When cubic Na6O(PO4)Cl (111) (#216) is calculated with r²SCAN+rVV10 (remark: may be polar), the surface formation energy is 0.73 J/m2.

We ran r²SCAN+U on GdTiMoO6 (Pmc21) (remark: without LO-TO splitting) and found that its highest phonon wavenumber at q = 0 (without LO–TO splitting) is 868 cm⁻¹.

When rhombohedral MgPo (#166) is calculated with r2SCAN meta-GGA, the magnetic moment per atom is 0.00 μB/atom.

We ran HSE06 hybrid DFT on monoclinic LiZnSi3N5 (#4) and found that its cell volume per atom is 9.9 Å³/atom.

We ran r2SCAN meta-GGA on monoclinic GdTaO3 (#4) and found that its D_calc is 9.91 g/cc, its decomposition energy ΔE_d (compound minus competing phases) is 49 meV per atom and its cohesive energy E_c is 7.34 eV per atom.

We ran r2SCAN meta-GGA on orthorhombic I TiO2 (211) and found that its surface formation energy is 0.96 J/m2. When TiO2 (brookite, Pbca) is measured, the mean surface energy is 1 J/m² (calorimetry).

We ran r²SCAN+rVV10 on LaIr4Sn3Sb9 (R3) and found that its formation energy per atom is -0.51 eV per atom.

We ran r2SCAN meta-GGA on Cs2AuCl (Fm-3m) and found that its D_calc is 5.47 g/cc and its decomposition energy ΔE_d (compound minus competing phases) is 27 meV per atom.

We ran r2SCAN meta-GGA on orthorhombic K2MgSb (#63) and found that its calculated E_g is 0.00 eV.

We ran r²SCAN+rVV10 on tetragonal InBP2 (#122) and found that its shear modulus is 69 GPa and its Young's modulus of elasticity is 170 GPa.

When orthorhombic PoO2 (#61) is calculated with HSE06 hybrid DFT, the calculated lowest direct bandgap is 3.51 eV and the calculated E_gap with SO coupling is 2.81 eV.

When trigonal PtHfTiO6 (#149) (temperature: 300) is calculated with Boltzmann equation in r²SCAN+U, the r2SCAN+U direction-averaged lattice thermal conductivity κ_L at 300 K is 11.5 W/(m K), the lattice thermal conductivity along the least conductive direction at 300 K (BTE, r2SCAN+U) is 11.37 W/(m K), the lattice thermal conductivity anisotropy κ_max/κ_min at 300 K (r2SCAN+U, BTE) is 1.05, the average frequency-normalised phonon broadening at 300 K from r2SCAN+U Boltzmann transport calculations is 1.33 % and the wave-like tunneling fraction of the lattice thermal conductivity at 300 K from the Boltzmann transport equation with r2SCAN+U is 2.09 %.

We ran r2SCAN meta-GGA on trigonal LaAlN2 (#152) and found that its compression modulus is 150 GPa.

When orthorhombic ordered W0.5Mo0.5S2 (#51) is calculated with r²SCAN+D4, the D_calc is 6.20 g/cc and the decomposition energy ΔE_d (compound minus competing phases) is -3 meV per atom.

We ran r²SCAN+rVV10, from the optical spectrum on rhombohedral In5Se2S4 (#166) and found that its Drude plasma energy ħω_p is 2.78 eV.

When rhombohedral Cs4CdGa12Sb6P4 (#148) is calculated with Boltzmann equation in r²SCAN, the relative coherence contribution to the lattice thermal conductivity at 300 K (BTE, r2SCAN) is 11.39 %, the r2SCAN Boltzmann-transport lattice thermal conductivity anisotropy (highest/lowest direction) at 300 K is 1.00, the smallest eigenvalue of the κ_L tensor at 300 K (r2SCAN-BTE) is 1.45 W/(m K), the mean relative spectral width of the phonon modes at 300 K from Boltzmann transport theory at the r²SCAN level is 1.06 % and the Tr(κ_L)/3 at 300 K from DFT (r2SCAN) and the Boltzmann transport equation is 1.45 W/(m K).